{"compound": "monoclinic SmGaSe2", "space_group": "Pm", "method": "HISS", "largest on-site spin moment [μ_B]": 5.101}
{"compound": "monoclinic MgMn2HgTe4", "space_group": "Pm", "method": "DFT-r2SCAN", "remark": "not the ground state", "largest on-site spin moment [μ_B]": 4.589}